| Formula | Symmetry | Method | Calculated direct band gap [eV] |
|---|---|---|---|
| Cs<sub>2</sub>TaNbO<sub>6</sub> | Fm-3m | PBEsol | 1.523 |